Computed values

* (0 0 1) NbSn surface [Cmcm, no. 63], slab thickness = 4.4 Å: r2SCAN+D3(BJ) calculated energy band gap 0.0 eV
* LaAuGaAl2 [Imm2, no. 44]: DFT (PBEsol) volume 20 A^3/atom
* Sr2As [I4/mmm, no. 139]: hybrid DFT (HSE06) calculated energy gap between occupied and unoccupied states 0.126 eV
* (1 0 1) V4SiSb2 surface [I4/mcm, no. 140], slab thickness = 10.5 Å: WC N(E) within ~0.2 eV of EF 0.965 states/eV per atom